Simulation summary

HfO2 [Pca21], vacancy of O next to a vacancy of O, charge +1, spin 1/2, on the O site with 3 Hf at a mean 2.10 Å and the O site with 4 Hf at a mean 2.18 Å, about C1 symmetry, nucleus: Hf with 6 O at 2.10 to 2.21 Å, with the most spin by r2SCAN on HSE06 geometries (remark: hardly checked against measurements for such a metal; the electron may be partly the host's own; the orbital term is left out, and may be large; the isotropic part lacks core polarization) -> ¹⁷⁷Hf Fermi contact hyperfine interaction 171 MHz, dipolar ¹⁷⁷Hf hyperfine coupling constant T (A∥ = a_iso + 2T) 11.5 MHz
the aqueous equilibrium [FeF3(H2O)2]⁻ + F⁻ ⇌ [FeF4]²⁻ + 2 H2O by ωB97M-V/SMD//B3LYP-D4 with no outer waters (remark: this method missed its lab check; the method's mean absolute error on like measurements is 8.1 log units) -> lg K for complex formation at 25 °C 8.9, Δ_rG° at 25 °C -50.8 kJ mol⁻¹
gas-phase H2O activation by Ir(CH2CHCH2)(CO)3 through oxidative addition to yield IrH(CH2CHCH2)(OH)(CO)3 by ωB97X-D3(BJ) -> Hirshfeld atomic charge on iridium in reactant 1 0.07 e, r(O-H) for the reacting bond of reactant 2 0.96 angstrom, BO_Mayer(O–H) of the reacting bond in reactant 2 1.00, oxygen partial charge in reactant 2 (Hirshfeld scheme) -0.33 e
wurtzite Ga0.75Sc0.25N with In on 4.17% of the cation sites, stress-free, one quasi-random Ga34Sc12In2N48 cell by r2SCAN+rVV10 (remark: not checked against measurements) -> a 3.281 angstrom, c-axis length 5.217 angstrom
a-InZnO (In:Zn = 5:1), In atom (bonded to 6 O; 3.61 Å from the defect) at interstitial H (charge +1; as a hydroxyl; nearest metals In at 2.4 Å, In at 2.5 Å, In at 2.6 Å, In at 2.8 Å and In at 3.3 Å) by r2SCAN (remark: not checked against measurements; a learned potential made the glass; without the cell's charged background, about 0.2 eV higher per unit of positive charge; with the core hole its sign may differ) -> In 1s binding energy shift without final-state effects, relative to the In average in the defect-free film 0.01 eV, In 1s binding energy shift without final-state effects, relative to the same atom in the absence of the defect 0.03 eV
amorphous In-Ga oxide (In:Ga = 3:1), In atom (neighbours O at 2.06, 2.11, 2.18, 2.26, 2.31 and 2.57 Å; nearest metal In at 3.08 Å; 4.98 Å from the defect) at an O vacancy (charge +1; the missing O was bonded to 1 In and 2 Ga; nearest metals Ga at 1.7 Å, Ga at 2.2 Å, In at 2.2 Å, In at 3.2 Å and Ga at 3.2 Å) by HSE06 on r2SCAN geometries (remark: a learned potential made the glass; this form is never the stable one in HSE06) -> l = 0 component of the spin population in the atom's PAW augmentation sphere 0.004 electrons, n_p↑ − n_p↓ within the atomic PAW sphere 0.002 electrons, d-orbital spin population in the atom's PAW sphere 0.000 electrons
vapor-phase ligand metathesis of TaI5 with Si2H6 giving TaHI4 and SiH3SiH2I by PW6B95-D3(BJ)//ωB97X-D3(BJ) (remark: not checked against measurements) -> enthalpy of activation at 298 K (singlet pathway, from separated reactants) 46.9 kJ mol⁻¹
surface-bound N2 on silicon-terminated Mo5Si3(110) by rev-vdW-DF2 (remark: this method missed its lab check) -> E_ad (negative = bound) -0.49 eV, ΔE_form (ref. NH3(g) and H2(g)) 1.20 eV
tetragonal ordered PtCd0.5Zn0.5 [P4/mmm], Fuchs–Sondheimer p = 0, no grain-boundary scattering, averaged over orientations by r2SCAN+SOC + a Boltzmann size-effect model (remark: not checked against measurements; its bulk resistivity comes from a calculation that missed its lab check) -> electrical resistivity at T = 295 K for a square cross-section interconnect line with 5 nm width 27.3 μΩ-cm, electrical resistivity at T = 295 K for a square cross-section interconnect line with 10 nm width 15.8 μΩ-cm, electrical resistivity at T = 295 K for a square cross-section interconnect line with 20 nm width 9.88 μΩ-cm, electrical resistivity at T = 295 K for a square cross-section interconnect line with 50 nm width 6.25 μΩ-cm
monoclinic GaInO4Zn [P2/m], hafnium on the indium site paired with a vacancy on the zinc sublattice (Hf_In–V_Zn), ordered cation arrangement, most stable geometry at each charge q by HSE06 (remark: not checked against measurements) -> minimum principal component of the elastic dipole tensor, charge state -1, Fermi level at the valence band maximum (positive for expansion) -5.7 eV, middle principal elastic dipole moment at charge -1, Fermi level at VBM (sign convention: positive expands the crystal) -0.2 eV, P_max(q = -1, E_F = E_VBM), largest eigenvalue of the elastic dipole tensor (positive = expansion) 2.6 eV
HCOOH* → CHOH* + O* on Mo(110) precovered with 10.7 F/nm², supercell area of 1.12 nm² by r2SCAN+rVV10//rev-vdW-DF2 (remark: the same calculation in rev-vdW-DF2 missed its lab check on clean surfaces' barriers; the layer has a lower arrangement that the search missed; the layer rearranges into a higher form than its reference, and a lower one may exist; the barrier may be far too high, as the top wasn't joined to the reactant; any barrier to entering the layer is left out; no saddle, as the path falls straight to the products) -> barrier along the proposed path, relative to the gas-phase reactant -1.16 eV
two-atom system of uncharged In and Re in free space, energetically lowest electronic state obtained by scalar-relativistic r2SCAN -> energy spacing of the two most stable electronic configurations identified at an interatomic distance of 0.4 Å 0.02 eV, energy spacing of the two most stable electronic configurations identified at an interatomic distance of 0.45 Å 0.45 eV, energy spacing of the two most stable electronic configurations identified at an interatomic distance of 0.6 Å 0.36 eV, energy spacing of the two most stable electronic configurations identified at an interatomic distance of 0.7 Å 0.52 eV, energy spacing of the two most stable electronic configurations identified at an interatomic distance of 0.8 Å 0.30 eV, energy spacing of the two most stable electronic configurations identified at an interatomic distance of 0.9 Å 0.02 eV
gaseous IrCp(C2H4)(CO), name: carbonyl(cyclopentadienyl)(ethylene)iridium by binary-encounter-Bethe (BEB) theory on Hartree-Fock orbitals with an ωB97M-V threshold (remark: not checked against measurements; Hartree-Fock's electronic state may differ from DFT's) -> total electron-impact ionization cross section at the peak 23.9 Å², electron energy at which the ionization cross section peaks 78 eV
surface-bound Al(CH3) on the mixed Al/Co-terminated (110) plane of CoAl, supercell area of 0.91 nm² by RPBE//rev-vdW-DF2 (remark: not checked against measurements; at best metastable in rev-vdW-DF2; a forced packing, past saturation) -> E_f per adsorbate at 11.0 nm⁻² (average, referenced to Al(s), CH4(g) and H2(g)) 0.62 eV
an isolated pair of neutral Sr and Sb atoms, lowest electronic state found by scalar-relativistic r2SCAN -> HOMO energy at 0.3 Å -4.10 eV, HOMO energy at 0.35 Å -3.46 eV, HOMO energy at 0.4 Å -3.65 eV, HOMO energy at 0.45 Å -3.71 eV, HOMO energy at 0.5 Å -3.87 eV, HOMO energy at 0.6 Å -3.69 eV
bare Ru(0001), reaction Hf(OtBu)4 → Hf(OtBu)3* + OtBu* (Hf(OtBu)4 = tetrakis(tert-butoxo)hafnium), 1.57 nm² cell by RPBE//r2SCAN+rVV10 (remark: not checked against measurements) -> reaction energy to the adsorbed products relative to the separated reactants (annealed surface) 1.57 eV
gaseous RuH(CO)3, name: tricarbonylhydridoruthenium by PBE0-D3(BJ)//ωB97X-D3(BJ) (remark: not checked against measurements) -> VIE 9.03 eV, adiabatic ionization energy 7.35 eV, EA (vertical) 1.78 eV, electron affinity E(optimized neutral) − E(optimized anion) 2.20 eV, anion vertical detachment energy 3.07 eV
bond scission in adsorbed HCO yielding CO* + H* on the Si/Ti-terminated (131) plane of the C54 polymorph of TiSi2 (Miller indices for a < b < c) by harmonic transition-state theory on r2SCAN+rVV10//rev-vdW-DF2 (remark: the same calculation in rev-vdW-DF2 missed its lab check on barriers) -> log10(k_f/s⁻¹) at 200 °C 7.1, log10(k_f/s⁻¹) at 300 °C 8.2, log10(k_f/s⁻¹) at 400 °C 9.0, log10 of the reverse rate coefficient in s⁻¹ per surface site at 300 °C, for unit coverages of the reacting species 9.9
gas-phase reaction GaPh3 → GaPh2 + Ph by a collision-limit estimate on CCSD(T)//PBE0-D3(BJ) (remark: not checked against measurements) -> maximum possible log10 k∞ at 200 °C, k∞ in s⁻¹ -20.9, maximum possible log10 k∞ at 300 °C, k∞ in s⁻¹ -13.6, maximum possible log10 k∞ at 400 °C, k∞ in s⁻¹ -8.5
an isolated pair of neutral S and Hg atoms, lowest electronic state found, head-on collision, by centre-of-mass energy by scalar-relativistic ωB97M-V (remark: not checked against measurements) -> classical turning point at 1 eV 1.892 angstrom, classical turning point at 3 eV 1.772 angstrom, classical turning point at 10 eV 1.574 angstrom, classical turning point at 30 eV 1.346 angstrom, classical turning point at 100 eV 1.074 angstrom, classical turning point at 300 eV 0.842 angstrom
t-phase ZrO2 (P42/nmc) with 6.25% Ga (cation-site basis) and 1.56% compensating O vacancies (O-site basis), lattice-matched to the polar phase's (111) plane under -2% biaxial strain, own minimum-energy orientation, cation disorder from a single Zr30Ga2O63 SQS by r2SCAN+rVV10 (remark: not checked against measurements) -> theoretical band gap E_g (counting any defect levels) 4.35 eV
the gas-phase reaction HfCp2Cl2 + HOSiH2OSiH2OH → Hf(OSiH2OSiH2OH)Cp2Cl + HCl, second reactant: a molecular model of a pair of neighbouring silanols; surface modeled: silica by transition-state theory with Eckart tunneling on PW6B95-D3(BJ)//ωB97X-D3(BJ) (remark: not checked against measurements; a proton relay through the neighboring OH wasn't searched, and can be far lower; a lower saddle may exist; overstated, as the saddle lies below the reactants) -> log10 rate constant (cm3 molecule-1 s-1, 100 °C, high-P limit) -15.8, log10 rate constant (cm3 molecule-1 s-1, 200 °C, high-P limit) -16.2, log10 rate constant (cm3 molecule-1 s-1, 300 °C, high-P limit) -16.4, log10 rate constant (cm3 molecule-1 s-1, 400 °C, high-P limit) -16.6
a-InGaO (In:Ga = 1:1), O atom (neighbours Ga at 1.90 Å (which has 5 O), In at 2.10 Å (6 O), In at 2.13 Å (5 O), Ga at 2.24 Å (5 O); 3.43 Å from the defect) at an O vacancy holding one H (charge +1; as H on metal; the missing O was bonded to 1 In and 2 Ga; nearest metals Ga at 1.8 Å, In at 2.0 Å, Ga at 2.7 Å, Ga at 3.0 Å and In at 3.2 Å) by LAK ΔSCF on r2SCAN geometries (remark: not checked against measurements; a learned potential made the glass; without the cell's charged background, about 0.2 eV higher per unit of positive charge) -> O 1s chemical shift in binding energy, referenced to the average of all O sites in the defect-free film -0.08 eV
gaseous HfI(NMe2)3, name: tris(dimethylamido)iodohafnium by ωB97M-V//ωB97X-D3(BJ) (remark: not checked against measurements; probably a little low, as the bonds to iodine come out too short; the ion is at best metastable) -> anion vertical detachment energy 0.99 eV